DFT results

Formula	Space group	Case	Functional	min. optical phonon freq. at Γ (imag. as negative) [cm^-1]
monoclinic Cs2CaZn2Se3S	#8	at the lattice parameters of Cs2SrZn2Se3S	PET-OMat-S (machine-learned potential)	36.34
trigonal Ca3N2	#164	+2.4% biaxial strain parallel to (10-10)	PBEsol	105.6